We ran MACE-MPA-0 (machine-learned potential) on ReWMo2P4I4 (space group Pm) (remark: doubtful: it includes the strain energy of another functional's geometry) and found that its energy of mixing from WMoP2I2 and ReMoP2I2 in the Pmc21 structure is 2.286 meV/atom.